SevenNet-0 (machine-learned potential) run on orthorhombic silver iron tin selenide (AgFeSnSe4) (No. 74), under biaxial strain of -1% in the (001) plane finished: cell volume per atom = 23.1 Å3/atom
PET-MAD-S 1.6 (machine-learned potential) run on Ir7In (Fm-3m) finished: formation energy = 0.04 eV atom⁻¹
WC run on tetragonal palladium silicide (Pd6Si) (No. 123), at 6 GPa finished: N(E) within ~0.2 eV of EF = 0.593 states/eV per atom
r²SCAN run on WPd2NiGe2 (P-4m2), at 3 GPa finished: lattice constant a = 3.614 angstrom, unit cell dimension c = 6.733 angstrom, mass per unit volume = 11.34 g/cm³, mean distance to the closest neighbouring atom = 2.476 angstrom, shortest Ni nearest-neighbour distance = 2.535 angstrom, largest Ni–ligand distance in the first coordination shell = 2.556 angstrom
HSE run on tetragonal lithium tin sulfide (Li4SnS4) (No. 121) finished: formation energy = -1.05 eV atom⁻¹
vdW-DF-C09 run on tetragonal Ti-Mo-Cu compound Ti5MoCu2 (No. 139) finished: N(E) within ~0.2 eV of EF = 1.348 states/eV per atom
DFT-LDA run on In2Al2SeS3 (C2/m) finished: N(E) within ~0.4 eV of EF = 0.081 states/eV per atom
LDA (VWN) run on Ni (Fm-3m), +0.5% biaxial strain in the (110) plane finished: N(E) within ~0.2 eV of EF = 1.731 states/eV per atom, ⟨vF⟩ = 2.761 10⁵ m/s, spin polarization near the Fermi level = -79.56 %, max. atomic spin moment ms = 0.612 μ_B; vs observed: unstrained Ni (fcc, Fm-3m): ordered moment 0.6 μB (for Ni, 0 K, neutron diffraction)